Computed values

DFT (LDA) gives Br in Fmmm a computed minimum vertical band gap of 0.392 eV.
SevenNet-l3i5 (machine-learned potential) predicts that Be2Si2SbAs3 in C2 has a bulk modulus B0 of 69 GPa.
MACE-MPA-0 (machine-learned potential) gives Pb2Mg2S3Se in Cmm2 a mean atomic volume of 30.2 Å³ per atom.
Experiment gives Zr2Si (I4/mcm) a formation enthalpy of -210 kJ/mol (298 K). DFT-PBEsol gives the zirconium silicide Zr2Si in P4/nmm an E_f of -0.74 eV atom⁻¹.